First-principles data

r2SCAN+rVV10 predicts that one W atom on substrate-free monolayer 1H-MoSe$_2$ with a Mo-centred vacancy including three of its first-shell Se atoms (cut from the top face) (where it lands from above) has a QTAIM charge of W of 0.88 e, a Hirshfeld magnetic moment of W of 0.00 μ_B, a total magnetic moment of 0 μ_B, a d$_{min}$(W–Se) of 2.48 Å and a d$_{min}$(W–Mo) of 2.64 Å.

r2SCAN on r2SCAN+rVV10 geometries gives a surface W atom (bonded to 10 W, and to O of the adsorbate; 0.1 Å above the adsorbate-free surface's top heavy atom; one of 2 alike) beside the adsorbed product of the step MoO2Cl2 → MoO2Cl* + Cl* on pristine tungsten (110) substrate (coverage 0.88 per nm²) (remark: the product may have lower forms) a Bader charge on W in the ground state of 0.37 e, a Bader charge of W with the core hole (hole charge included) of -0.20 e and an initial-state ΔBE(W 4f7/2) range across like atoms (max − min) of 0.12 eV.

r2SCAN meta-GGA gives tungsten interstitial in amorphous Ta$_4$N$_5$ (relaxed from the largest voids, mean over sites) (remark: a learned potential made the glass) a net Bader charge on W at the saddle point of the lowest-barrier jump of 1.01 e, a volume assigned to tungsten by Bader partitioning at the transition state of the lowest-activation-energy hop of 15.4 Å^3, a magnetic moment of W at the easiest hop's saddle of 0.0 μ_B and a nearest-neighbor distance of W at the saddle point of the lowest-barrier hop of 2.04 Å.

r2SCAN meta-GGA gives the vacancy–N complex (Vac$_{\mathrm{Se}}$–N$_{\mathrm{Se}}$) in 2H-tungsten diselenide (2H polytype, at the measured lattice, charge +1) a q$_{Bader}$(W) averaged over 3 atoms 1.9 Å from the defect center of 1.30 e, a q$_{Bader}$(Se) averaged over 6 atoms 3.6 Å from the defect center of -0.52 e and a q$_{Bader}$(Se) averaged over 6 atoms 3.7 Å from the defect center of -0.55 e.